First-principles data

Crystal & Space group & Case & Method & Remark & Result \\
\hline
gallium nitride & P6$_3$mc, No. 186 & ordered alloy formed by replacing 1 out of every 8 Ga atoms with Mg, wurtzite structure, neutral Ga7MgN8 cell of symmetry P3m1, in tension along [0001], other stresses relaxed & RPBE & - & true axial stress σ$_t$ under 1% tensile strain 2.46 GPa; true axial stress σ$_t$ under 2.5% tensile strain 6.23 GPa; true axial stress σ$_t$ under 5% tensile strain 12.4 GPa; true axial stress σ$_t$ under 7.5% tensile strain 18.2 GPa; true axial stress σ$_t$ under 10% tensile strain 22.7 GPa; true axial stress σ$_t$ under 12.5% tensile strain 24.7 GPa \\
precursor complex in the gas-phase ligand metathesis of ZrCl$_4$ with Ga(CH$_3$)$_3$ giving Zr(CH$_3$)Cl$_3$ and Ga(CH$_3$)$_2$Cl & - & singlet & ωB97X-D3(BJ) & - & r_Ga–Cl (bond formed during the reaction) 2.40 Å; gallium-chlorine bond order from Mayer analysis for the bond that the reaction forms 0.48 \\
zinc-blende ZnTe & - & nitrogen incorporated on the tellurium sublattice complexed with a tellurium vacancy, charge +1, Cs symmetry, local vibrational mode: the 4th highest of 6 found about its light atoms, mostly of atoms other than the defect's N & r²SCAN & the structure may be metastable in r2SCAN; further local modes may be missing & ω$_{harm}$ 240 cm⁻¹ \\
amorphous InGaZnO$_4$ with a low mass density of 5.53 g cm⁻³ & - & O atom (bonded to 1 In and 3 Zn; 3.16 Å from the defect) at interstitial H (charge +1; as a hydroxyl; nearest metals Ga at 2.3 Å, Zn at 2.4 Å, Zn at 2.5 Å, Zn at 2.5 Å and Ga at 2.9 Å) & r²SCAN & not checked against measurements; a learned potential made the glass; without the cell's charged background, about 0.2 eV higher per unit of positive charge; with the core hole its sign may differ & O 1s BE shift (initial state only) vs. mean O BE of the defect-free film 0.56 eV; initial-state O 1s core-level shift (CLS) from the same atom's binding energy in the pristine structure 0.15 eV \\
fourth transition state in the aqueous cleavage of the Si-Si bond of Si(OH)3-SiF3 (a cluster model of silicon) by OH⁻ & - & 3 further explicit waters, etchant at 1 mol/L, associative path; at this point: Si-O forms and 2 H transfers & ωB97M-V/SMD//B3LYP-D4 & - & IAO charge on the central Si atom 1.89 e; leaving Si atom charge (IAO) 1.27 e \\
clean GaAs(110) surface after uptake of 4.4 O atoms/nm² & - & 1.35 nm² cell & r²SCAN+rVV10 & a rebuilt layer, which a real surface needn't reach & mean Bader charge before the modification, lifted surface As bonded to 2 O of the added atoms -0.63 e; mean Bader charge after the modification, lifted surface As bonded to 2 O of the added atoms 1.56 e \\
bare buckled-dimer Si(100), p(2×2) cell, following HCl adsorption to 5.1 × 10¹⁴ molecules cm⁻² & - & removal of one surface atom as SiCl4(g), 1.18 nm² cell & RPBE//r²SCAN+rVV10 & not checked against measurements; a rebuilt layer, which a real surface needn't reach; an upper bound & removal energy at the easiest site found, with any ligands taken from the surface 1.99 eV \\
ordered Hf$_{0.5}$Zr$_{0.5}$O$_2$ & Pc, No. 7 & strontium incorporated on the hafnium sublattice complexed with strontium incorporated on the hafnium sublattice, polar orthorhombic phase, Hf and Zr in alternate (001) planes, charge -1, spin 1/2, about C1 symmetry, nucleus: Zr with 7 O at 2.02 to 2.29 Å, 3.99 Å from the atom with the most spin & HSE06 & this charge is never the stable one; the isotropic part is numerically unsure by about 3 MHz; the isotropic part lacks core polarization & ⁹¹Zr Fermi contact term A$_{iso}$ -19.1 MHz \\
an N dangling bond (backed by three Ga) with added F near the interface of Si3N4 on the polar faces of GaN & - & 1.0 Å into the GaN from interface 2, the N face, (000-1), of GaN against Si3N4 & r²SCAN & one site in one model; a lower structure may be missing; the passivant doesn't stay bonded at the defect; the defect moves or rebonds away from this site; a nearby site is lower; a lower state of another sort isn't counted; its depth differs with its charge; the same calculation in HSE06 missed its lab check & E(0/-1) − E$_V$, with E$_V$ of GaN 0.26 eV \\
hexagonal GaN (P63mc) with Hf substituting for 2.78% of the Ga atoms (1.2×10²¹ cm⁻³) & - & periodic array of neutral dopants, at the undoped r2SCAN lattice, no spin-orbit coupling & TASK on r²SCAN geometries & the same calculation in HSE06 missed its lab check & calculated ΔE$_g$ (undoped host, same electron density, jellium background) -0.045 eV; upward shift of the absorption onset energy (pristine host, same electron density, uniform neutralising background) 1.480 eV; optical mass of the pristine host at the same free-electron density with compensating jellium 0.444 m_e; unscreened ω$_p$ of the jellium-compensated pristine host at equal electron concentration 1.95 eV \\
rutile tin dioxide & - & nitrogen incorporated on the oxygen sublattice, in the growth that favours it most, with chemical potentials relative to the elements of -1.03 eV for N and -2.81 eV for O & r²SCAN with HSE06 band edges & an unsure finite-size correction; not checked against measurements & ΔE$_f$(q = +5) with the Fermi energy at the VBM -0.84 eV; ΔE$_f$(q = +4) with the Fermi energy at the VBM 0.48 eV \\
unmodified AlN (10$\bar{1}$0) surface & - & ordered monolayer of the phosphonic acid C4H11O3P (R-PO(OH)2 → RPO3H* + H*, R = butyl, H* on a surface anion), 4.32 molecules per nm², 2 per cell & rev-vdW-DF2 & this kind of calculation missed its lab check; protons moved, so the layer isn't quite the equation's product; the molecules pull a cation off the surface, and may etch it & coating thickness t (highest atom of the surface before coating to highest atom of the monolayer, H ignored) 7.1 Å \\
second transition state in the aqueous cleavage of the Hf-N bond of HfF3-NHHf(OH)3 (a cluster model of the oxidised surface of a nitride of Hf) by HF2⁻ & - & 3 further explicit waters, etchant at 1 mol/L, a path on which the metal first binds the new group; at this point: Hf-F forms and H transfer & B3LYP-D4/C-PCM & - & Hf(central)–N(leaving) bond length 2.251 Å; imaginary frequency magnitude 121 cm⁻¹; Hf-F distance (forming bond) 2.953 Å; forming bond–leaving group bond angle 63 ° \\
hexagonal 2H-MoSe$_2$ (P63/mmc) with Mo sites 4.17% occupied by Tc (6.7×10²⁰ dopants/cm³) & - & bulk layered crystal, periodic array of neutral dopants, at the undoped r2SCAN+rVV10 lattice, site symmetry mm2, no spin-orbit coupling & r²SCAN on r²SCAN+rVV10 geometries & not checked against measurements; another form is close in energy, and other methods may prefer it & doping-induced shift ΔE of the lowest sublevel of the split CB edge for minority-spin electrons -0.071 eV; spectral weight w of the lowest-lying sublevel of the minority-spin conduction-band edge 56 %; shift due to doping of the second-lowest minority-spin level arising from the splitting of the conduction band minimum (CBM) 0.027 eV; minority-spin spectral weight carried by the second-lowest level arising from the splitting of the conduction band minimum (CBM) 30 %; minority-spin shift of the third-lowest conduction-band-edge sublevel upon doping 0.147 eV; percentage spectral weight of the third-lowest split CBM level, minority-spin channel 8 % \\
clean (0001) surface of hexagonal La$_2$O$_3$ & - & Mo atom (bonded to 6 C) of intact adsorbed Mo(CO)6, coverage 0.83 per nm² & r²SCAN on r²SCAN+rVV10 geometries & a bond of the surface opens & ground-state q$_{Bader}$(Mo) 1.38 e \\
Al3Sc & Pm-3m & L12 structure, under a constant hydrostatic pressure of 8 GPa, in tension along [100], other stresses relaxed, stress and strain counted from the hydrostatic state & r²SCAN & - & volumetric strain at a tensile strain of 1% 0.6 %; volumetric strain at a tensile strain of 2.5% 1.6 %; volumetric strain at a tensile strain of 5% 3.2 %; volumetric strain at a tensile strain of 7.5% 4.9 %; volumetric strain at a tensile strain of 10% 6.5 %; volumetric strain at a tensile strain of 12.5% 8.1 % \\
α-cristobalite SiO$_2$(101) with 4.9 NH$_2$ per nm² & - & etch step (*O)3SiF + HF(g) → (*O)2SiF2 + *OH (HF breaking the Si-O back bond, with a neighbouring group of the surface as the proton's relay), 1.63 nm² cell & transition-state theory on HSE06-D3(BJ)//r²SCAN+rVV10 & r2SCAN+rVV10 missed its lab check on barriers; the surface is metastable, as it has a lower form & log₁₀ of the barrier-crossing rate (s⁻¹ per free site) from the gas phase at 25 °C and 1 Torr -8.1; log₁₀ of the barrier-crossing rate (s⁻¹ per free site) from the gas phase at 250 °C and 1 Torr -3.7; log₁₀ of the barrier-crossing rate (s⁻¹ per free site) from the gas phase at 600 °C and 1 Torr -1.3; common logarithm of the rate coefficient in s⁻¹ for crossing the barrier from the adsorbed state at 25 °C -7.9; common logarithm of the rate coefficient in s⁻¹ for crossing the barrier from the adsorbed state at 250 °C 0.7; common logarithm of the rate coefficient in s⁻¹ for crossing the barrier from the adsorbed state at 600 °C 5.3 \\
cyclo-C(CH$_3$)CH(O)CHCCH_ads at the Ir(100) surface & - & - & rev-vdW-DF2 & - & q$_{ads}$ (Bader) -0.76 e; work function change upon adsorption at one adsorbate per 1.19 nm² -0.87 eV; highest harmonic wavenumber of the adsorbate 3062 cm⁻¹ \\
Nb$_4$N$_3$ & I4/mmm, No. 139 & Ta solute, rich limits set by the pure elements or spontaneous vacancies, ignoring other compounds & r²SCAN & this method missed its lab check & Q (V_Nb mechanism, equilibrium, Nb-rich, from the most stable site) 5.15 eV; Q (V_Nb mechanism, equilibrium, N-rich, from the most stable site) 3.52 eV \\
O interstitial in amorphous Ga-Zn-O (Ga:Zn = 1:2) & - & at a site where it rests at charge 0 as a peroxide ion, with O bonded to Ga at 1.89 Å, Zn at 1.98 Å, and O bonded to Zn at 1.96 Å, Zn at 1.98 Å & HSE06 (relaxed in HSE06) & a learned potential made the glass; not checked against measurements, and a related check on crystals missed; one site in one model; includes a lasting rearrangement of the glass; a lower form of another sort isn't counted & effective Hubbard correlation energy U of the defect -0.66 eV \\
the reactant complex of the gas-phase oxidative addition RhCl3 + Cl2 → RhCl5 & - & singlet & PW6B95-D3(BJ)//ωB97X-D3(BJ) & not checked against measurements; a ground state's spin is unsure & H$_{rel}$ (298 K, separated reactants as zero) -39.3 kJ/mol \\
gas-phase protolysis Sc(Me-amd)3 + N2H4 → Sc(Me-amd)2(NH2NH) + HMe-amd & - & HMe-amd: N,N'-dimethylacetamidine, Me-amd: N,N'-dimethylacetamidinate & ωB97X-D3(BJ) & - & Sc-N distance (new bond, first product) 2.00 Å; Mayer bond order of the new Sc-N bond in the first product 1.03; Hirshfeld partial charge on the Sc atom of the first product 0.52 e; H-N bond length in the second product (bond formed by the reaction) 1.00 Å; MBO of the newly formed H–N bond in product 2 0.97 \\
anatase TiO2 & I41/amd & Cr on Ti's site, charge 0, spin 1, about C2v symmetry, nucleus: Ti with 6 O at 1.94 to 1.98 Å, 3.75 Å from the atom with the most spin, mean of 2 alike & PBEsol on HSE06 geometries & hardly checked against measurements for such a metal & isotropic part of the ⁴⁷Ti hyperfine tensor 0.78 MHz; dipolar hyperfine constant T for ⁴⁷Ti (A∥ = a$_{iso}$ + 2T) -0.12 MHz \\
the reaction SiCl2I2* → SiClI2* + Cl* on Si-terminated Mo5Si3(110) & - & - & RPBE//rev-vdW-DF2 & not checked against measurements & reaction energy for separately adsorbed reactants and products -0.98 eV \\